Calculated properties

- CeIr3B2 (space group P6/mmm), (10-12) slab: r2SCAN surface energy 1.99 J/m^2
- chromium diboride (space group R-3m), (10-17) slab: r2SCAN surface energy 2.77 J/m^2
- MgCdGe2P4 (space group I-4), (116) slab: r2SCAN+rVV10 surface energy 0.97 J/m^2
- Ta2VC2 (space group R-3m), (0001) slab: r2SCAN surface energy 2.76 J/m^2
- TiFe6Ge6 (space group P6/mmm), (11-20) slab: r2SCAN surface energy 1.58 J/m^2
- B2 CoGa, (221) slab: r2SCAN surface energy 1.84 J/m^2
- Mg2SiSe4 (space group Pnma), (121) surface: r2SCAN+rVV10 surface energy 0.55 J/m^2
- HfTaPd6 (space group P6_3/mmc), (0001) slab: r2SCAN surface energy 1.76 J/m^2
- BiAu3(NO2)4(NO3)16 (space group P-1), (010) slab: r2SCAN+rVV10 (remark: may be polar) surface energy 0.32 J/m^2
- MgCdS2 (space group P-4m2), (001) slab: r2SCAN surface energy 0.69 J/m^2
- VBe4 (space group I4/mmm), (103) slab: r2SCAN surface energy 2.32 J/m^2
- U8PtSb8Te7 (space group I4mm), (001) slab: r2SCAN+rVV10 surface energy 0.60 J/m^2
- AgCd2AlSe4 (space group I-42m), (102) slab: r2SCAN surface energy 0.41 J/m^2
- Ca5Si2N6 (space group C2/m), (132) slab: r2SCAN surface energy 1.15 J/m^2
- Ga8BiAs7 (space group F-43m), (110) surface: r2SCAN+rVV10 surface energy 0.75 J/m^2
- Hf3Zr2Si4 (space group P2_1/c), (100) slab: r2SCAN surface energy 1.82 J/m^2
- cadmium orthogermanate (space group R-3), (10-10) slab: r2SCAN surface energy 0.87 J/m^2
- La24LuIn7O48 (space group Cm), (021) slab: r2SCAN surface energy 0.80 J/m^2
- Ni3Pt7 (space group C2/m), (510) slab: r2SCAN surface energy 1.69 J/m^2
- Y3Al3Cr2O12 (space group Ia-3d), (110) slab: r2SCAN surface energy 2.39 J/m^2
- Ba3SrAg4 (space group Pm), (100) slab: r2SCAN surface energy 0.47 J/m^2
- ZrTa5C5 (space group C2/m), (20-1) slab: r2SCAN surface energy 2.03 J/m^2
- Rh2SnAs (space group Pmn2_1), (120) slab: r2SCAN surface energy 1.36 J/m^2
- Nb3Se3S (space group P6_3/m), (21-30) slab: r2SCAN+rVV10 surface energy 1.00 J/m^2
- Zn2OS (space group I-42d), (110) slab: r2SCAN+rVV10 surface energy 0.87 J/m^2
- Sr3BiN (space group P6_3/mmc), (10-11) slab: r2SCAN (remark: may be polar) surface energy 0.69 J/m^2
- HfSi2O6 (space group C2/c), (31-1) surface: r2SCAN surface energy 1.34 J/m^2
- HgV2O6 (space group Pbcn), (310) surface: r2SCAN+rVV10 surface energy 0.70 J/m^2
- HfPtZn (space group Cmcm), (010) slab: PBEsol surface energy 1.81 J/m^2
- A15 V3As (space group Pm-3n), (111) surface: r2SCAN surface energy 2.46 J/m^2
- LiCu7Ga8O16 (space group C2/m), (130) surface: r2SCAN surface energy 0.98 J/m^2
- HfNi3 (space group Pmmn), (001) slab, non-spin-polarized: r2SCAN+rVV10 surface energy 2.58 J/m^2